| crystal | space group | case | theory | remark | defect–defect interaction energy (negative if attractive) [eV] |
|---|---|---|---|---|---|
| Si8Ge7S | Cm | close pair | PBEsol | doubtful: the reference from which the result counts may be unsound | -0.791 |
| Ge11AsSi4 | Cm, no. 8 | intermediate defect pair | r2SCAN | doubtful: it includes the strain energy of another functional's geometry | 0.037 |